[harmonic transition-state theory on RPBE//rev-vdW-DF2] AlClF* -> AlCl* + F* on γ-TiAl(110) with Al termination: log₁₀ of the forward rate constant kf (s⁻¹) at 200 °C = 7.6, log₁₀ of the forward rate constant kf (s⁻¹) at 300 °C = 8.6, log₁₀ of the forward rate constant kf (s⁻¹) at 400 °C = 9.2, log10 of the reverse rate coefficient in s⁻¹ per surface site at 300 °C, for unit coverages of the reacting species = 11.6
[harmonic transition-state theory on r²SCAN+rVV10//rev-vdW-DF2] decomposition of surface-bound CHCHC to surface-bound CHC and CH on silicon-terminated tetragonal MoSi2(112) (remark: the same calculation in rev-vdW-DF2 missed its lab check on barriers; a much lower path may exist): log₁₀ of the forward rate constant kf (s⁻¹) at 200 °C = -12.6, log₁₀ of the forward rate constant kf (s⁻¹) at 300 °C = -8.1, log₁₀ of the forward rate constant kf (s⁻¹) at 400 °C = -5.0
[harmonic transition-state theory on rev-vdW-DF2] CH2C(O)CH2O* dissociation to CH2C(O)CHO* + H* at the (111) surface of copper (remark: this method missed its lab check on barriers): log₁₀ of the forward rate constant kf (s⁻¹) at 200 °C = 4.4, log₁₀ of the forward rate constant kf (s⁻¹) at 300 °C = 6.0, log₁₀ of the forward rate constant kf (s⁻¹) at 400 °C = 7.1, log10 of the reverse rate coefficient in s⁻¹ per surface site at 300 °C, for unit coverages of the reacting species = 7.5
[harmonic transition-state theory on optB88-vdW//rev-vdW-DF2] SiCl(CH3)2* dissociation to Si(CH3)2* + Cl* at the (111) surface of iridium (remark: the same calculation in rev-vdW-DF2 missed its lab check on barriers): log₁₀ of the forward rate constant kf (s⁻¹) at 200 °C = 7.7, log₁₀ of the forward rate constant kf (s⁻¹) at 300 °C = 8.6, log₁₀ of the forward rate constant kf (s⁻¹) at 400 °C = 9.2, log10 of the reverse rate coefficient in s⁻¹ per surface site at 300 °C, for unit coverages of the reacting species = 7.8
[harmonic transition-state theory on RPBE//rev-vdW-DF2] the reaction Ru(C6H6)(chd)* → Ru(C6H6)* + chd* on Ru(0001) precovered with 5.0 O per nm², 1.59 nm² cell, chd: 1,3-cyclohexadiene (remark: the path may rise further; only an estimate, as no saddle converged; may be too fast, as any rise to the separated fragments isn't counted; the reactant is unbound in this method, so this means little): log₁₀ of the forward rate constant kf (s⁻¹) at 200 °C = -1.5, log₁₀ of the forward rate constant kf (s⁻¹) at 300 °C = 0.9, log₁₀ of the forward rate constant kf (s⁻¹) at 400 °C = 2.5
[harmonic transition-state theory on r²SCAN+rVV10//rev-vdW-DF2] the reaction Rh(CO)2* → Rh(CO)* + CO* on Rh(111) (remark: the same calculation in rev-vdW-DF2 missed its lab check on barriers; the slab's lower magnetic state isn't used): log₁₀ of the forward rate constant kf (s⁻¹) at 200 °C = 9.4, log₁₀ of the forward rate constant kf (s⁻¹) at 300 °C = 10.1, log₁₀ of the forward rate constant kf (s⁻¹) at 400 °C = 10.5, log10 of the reverse rate coefficient in s⁻¹ per surface site at 300 °C, for unit coverages of the reacting species = 11.6
[harmonic transition-state theory on r²SCAN+rVV10//rev-vdW-DF2] Cl* + SiH4* → HCl* + SiH3* on Ru/Si-terminated CsCl-type RuSi(110) (remark: the same calculation in rev-vdW-DF2 missed its lab check on barriers; no saddle was found on the path): log10(kf/s⁻¹) at 200 °C, per site at unit coverages = 5.4, log10(kf/s⁻¹) at 300 °C, per site at unit coverages = 7.0, log10(kf/s⁻¹) at 400 °C, per site at unit coverages = 8.1, log10 of the reverse rate coefficient in s⁻¹ per surface site at 300 °C, for unit coverages of the reacting species = 13.1
[harmonic transition-state theory on optB88-vdW//rev-vdW-DF2] elementary step SiF3N(CH3)2* → SiF2N(CH3)2* + F* at the Ni/Si-terminated (111) surface of NiSi (remark: the same calculation in rev-vdW-DF2 missed its lab check on barriers; the saddle is mainly another motion than the bond's breaking): log₁₀ of the forward rate constant kf (s⁻¹) at 200 °C = 6.5, log₁₀ of the forward rate constant kf (s⁻¹) at 300 °C = 7.4, log₁₀ of the forward rate constant kf (s⁻¹) at 400 °C = 8.1, log10 of the reverse rate coefficient in s⁻¹ per surface site at 300 °C, for unit coverages of the reacting species = -3.2, log10 of the fraction of gas-phase collisions with the surface that lead to reaction at 300 °C = -4.9
[harmonic transition-state theory on rev-vdW-DF2] elementary step AlHI* → AlH* + I* at the Al/Rh-terminated (110) surface of RhAl (remark: this method missed its lab check on barriers; a bond is so stretched that an adsorbate may be little more than its pieces): log₁₀ of the forward rate constant kf (s⁻¹) at 200 °C = 6.8, log₁₀ of the forward rate constant kf (s⁻¹) at 300 °C = 7.8, log₁₀ of the forward rate constant kf (s⁻¹) at 400 °C = 8.4
[harmonic transition-state theory on r²SCAN+rVV10//rev-vdW-DF2] reaction MoCp(CO)2* → Mo(CO)2* + (Cp)* on Mo(111) (remark: the same calculation in rev-vdW-DF2 missed its lab check on barriers; DFT didn't follow the whole path): log₁₀ of the forward rate constant kf (s⁻¹) at 200 °C = -2.4, log₁₀ of the forward rate constant kf (s⁻¹) at 300 °C = 0.4, log₁₀ of the forward rate constant kf (s⁻¹) at 400 °C = 2.5, log10 of the reverse rate coefficient in s⁻¹ per surface site at 300 °C, for unit coverages of the reacting species = 0.5
[harmonic transition-state theory on optB88-vdW//rev-vdW-DF2] SiH3Cl* → SiH3* + Cl* on the Si-terminated TaSi2(10-12) surface (remark: the same calculation in rev-vdW-DF2 missed its lab check on barriers; it probably has a faster way to split): log₁₀ of the forward rate constant kf (s⁻¹) at 200 °C = 9.3, log₁₀ of the forward rate constant kf (s⁻¹) at 300 °C = 9.9, log₁₀ of the forward rate constant kf (s⁻¹) at 400 °C = 10.3, log10 of the reverse rate coefficient in s⁻¹ per surface site at 300 °C, for unit coverages of the reacting species = 4.8, log10 of the fraction of gas-phase collisions with the surface that lead to reaction at 300 °C = -0.3
[harmonic transition-state theory on rev-vdW-DF2] SiI2CH2CHCH2(ads) → CH2CHCH2(ads) + SiI2(ads) on mixed-terminated (Co/Si) CoSi(100) (remark: this method missed its lab check on barriers; a pose with a barely broken bond is lower; close to its periodic image, so may depend on the cell's size): log₁₀ of the forward rate constant kf (s⁻¹) at 200 °C = 5.2, log₁₀ of the forward rate constant kf (s⁻¹) at 300 °C = 6.5, log₁₀ of the forward rate constant kf (s⁻¹) at 400 °C = 7.5